Calculated properties

With DFT (r2SCAN), we obtain for Ta on Zn's site in wurtzite ZnO (P63mc) (charge +3) a q_Bader(Zn) for one atom 5.4 Å from the defect center of 1.23 e. Calculations on substitutional N on the O site adjacent to a vacancy on the O sublattice in GaInO₄Zn (No. 10) (Ga/Zn row ordering, q = -1, O site (neighbors: 2 Ga at 1.88–2.15 Å, 2 Zn at 1.97 Å) plus O site (neighbors: 2 Ga at 1.90 Å, 2 Zn at 1.99–2.34 Å)) with DFT (r2SCAN) yield a q_Bader(Zn) for one atom 1.5 Å from the defect center of 1.13 e, a q_Bader(Ga) for one atom 1.7 Å from the defect center of 1.79 e, a q_Bader(Ga) for one atom 2.5 Å from the defect center of 1.21 e, a q_Bader(O) for one atom 2.5 Å from the defect center of -1.30 e, a q_Bader(Zn) for one atom 2.6 Å from the defect center of 0.99 e and a q_Bader(O) for one atom 2.6 Å from the defect center of -1.30 e.